- Ga2InBN4 [P3m1, No. 156]: rev-vdW-DF2 calculated lowest direct bandgap 0.940 eV
- YLuTa2O8 [C2, No. 5], +3% uniaxial strain along [010], other dimensions held: GGA-PBEsol electron effective mass m* 1.39 mₑ
- PbZrN2 [P3m1, No. 156], at 1.5 GPa: HSEsol calculated lowest direct bandgap 1.481 eV
- CoPdNi2Si2Ge2 [Pm]: DFT-LDA (remark: doubtful: it includes the strain energy of another functional's geometry) enthalpy of formation -0.5 eV atom⁻¹
- Zn4Te3S [Cm, No. 8], +3% uniaxial strain along [010]: HSE06@PBE calculated band-gap energy 1.4 eV
- TiWC [P3m1, No. 156], -2% biaxial strain in the (10-10) plane: r2SCAN meta-GGA average volume per atom 12 Å³/atom
- PrPt4In [F-43m, No. 216], +1% biaxial strain in the (001) plane: GGA-PBEsol crystallographic density D_x 15.72 g cm⁻³, mean nearest-neighbor separation 2.814 Å, shortest Pr–neighbor distance in the first coordination shell 3.120 Å, maximum distance from Pr to its first-shell neighbors 3.288 Å, strain along the (001) plane normal -1.118 %
- SnGe3TeSe3 [Pm, No. 6]: optB86b-vdW calculated band-gap energy 0.6 eV
- Pd4Ni2Ge3 [Amm2, No. 38]: GGA-PBE average volume per atom 14 Å³/atom
- FeCo2 [P-6m2, No. 187]: GGA-PBEsol (remark: doubtful: the run may have ended in a false, metastable or unconverged electronic or spin state) a 2.442 Å, unit cell dimension c 12.02 Å, crystallographic density D_x 9.296 g cm⁻³, mean nearest-neighbor separation 2.438 Å, shortest Co–neighbor distance in the first coordination shell 2.435 Å, maximum distance from Co to its first-shell neighbors 2.468 Å
- LiInO2 [I41/amd], +3% biaxial strain in the (001) plane: r2SCAN+rVV10 (remark: doubtful) reciprocal of the direction-averaged inverse hole effective mass 1.358 mₑ
- fcc silver: GGA-PBEsol average band velocity magnitude at E_F 14.16 10⁵ m/s, Voigt–Reuss–Hill shear modulus 34.57 GPa, polycrystalline Young's modulus (Hill) 94.62 GPa, elastic stiffness constant C11 144.5 GPa, elastic stiffness constant C12 107.9 GPa, elastic stiffness constant C44 52.84 GPa [lab value: shear modulus 30.3 GPa (fcc), Young's modulus 75.8 GPa (298 K), C11 124 GPa (single crystal, 300 K), C12 90 GPa (fcc, single crystal), C44 46.1 GPa (A1, single crystal, 298 K, adiabatic)]